Computed values

crystal	case	theory	remark	result
α-Al2O3	defect pair of interstitial H and a substitutional Mg impurity at the Al site, charge +1, spin 1/2, about C1 symmetry, nucleus: Al with 6 O at 1.85 to 1.95 Å, 1.92 Å from the atom with the most spin	HSE06	this charge is never the stable one	quadrupole coupling constant C_Q(²⁷Al) 3.97 MHz; nuclear quadrupole coupling asymmetry η 0.68; net spin within the atom's Voronoi cell -0.005 electrons; N_s↑ − N_s↓ in the atom's PAW sphere -0.002 electrons; local p-channel spin population (PAW-sphere projection) -0.004 electrons; d-projected spin magnetization within the atom's PAW sphere -0.001 electrons
AlN	defect pair of an Al monovacancy and a substitutional B impurity at the Al site, charge 0, spin 3/2, about C1 symmetry, nucleus: Al with 4 N at 1.86 to 1.93 Å, 3.57 Å from the atom with the most spin	PBEsol on HSE06 geometries	-	quadrupole coupling constant C_Q(²⁷Al) 4.32 MHz; net spin within the atom's Voronoi cell 0.002 electrons